Ca5SbP2 (Fmmm), Bi substituting for P, 1 in 8; DFT (PBEsol); substitution energy 1.37 eV